First-principles data

ordered NbAs0.5P0.5 (#5), Si_P (site 2 of 2), 1 in every 9 substituted / r²SCAN / cell parameter a 4.819 Å / lattice constant b 11.61 Å / c-axis length 7.617 Å / doped-site bond distance d_avg, averaged over the 6 nearest neighbours 2.596 Å / relative change in mean atomic volume 0.315 %